Cd4 N6 Nb1 Ta1 (space group C2) by HISS → calculated band gap 2.6 eV